Simulation summary

Calculations on CaBe2As2 [I4/mmm] with r2SCAN+rVV10 yield a density of 4.02 g/cm³ and a cohesive energy of 3.91 eV/atom.

With r²SCAN, we obtain for BaRh2P2 [I4/mmm] a density of 6.78 g/cm³, an energy above competing phases of -95 meV/atom, a cohesive energy of 5.04 eV/atom and a states at Fermi level of 0.65 per eV per atom.

Calculations on Co2ZrGe [Fm-3m] with r²SCAN yield a density of 8.51 g/cm³, an energy above competing phases of 87 meV/atom, a cohesive energy of 5.18 eV/atom and a states at Fermi level of 0.18 per eV per atom.

Calculations on BaCdSiS4 [Ama2] with r²SCAN yield a density of 3.66 g/cm³, an energy above competing phases of -10 meV/atom and a cohesive energy of 4.16 eV/atom.